At the r2SCAN+SOC level, tetragonal VCu2Pd (I4/mmm) shows a D(E) averaged from about 0.4 eV below to about 0.4 eV above EF of 0.666 states/eV per atom and an enthalpy of mixing ΔH_mix from the P4/mmm end members VCu3 and VPd3 of -51.28 meV/atom.